20 µm of 2H-BAs, doped to 3.7e15 cm⁻³; PBE electron-phonon scattering with PBE bands corrected to HSE06, in an energy-diffusion equation; electron v_d at breakdown: 0.937 10⁷ cm/s
1.52 µm (GeSi)(Si) film with a doping density of 2 × 10^15 cm^-3; PBE phonon scattering with HSE06-matched bands in an energy-diffusion equation; electron v_d at breakdown: 0.835 10⁷ cm/s
1.5 µm Al₃InAsP₃ film with a doping density of 1 × 10^15 cm^-3; PBE phonon scattering with HSE06-matched bands in an energy-diffusion equation; electron v_d at breakdown: 0.635 10⁷ cm/s
0.7 µm of AlAs, doped to 1e15 cm⁻³; PBE phonon scattering with HSE06-matched bands in an energy-diffusion equation; electron v_d at breakdown: 0.659 10⁷ cm/s
20-µm-thick 2H-AlGaN₂ drift layer doped to 1.2 × 10¹⁶ cm⁻³; PBE electron-phonon scattering with PBE bands corrected to HSE06, in an energy-diffusion equation; electron v_d at breakdown: 0.886 10⁷ cm/s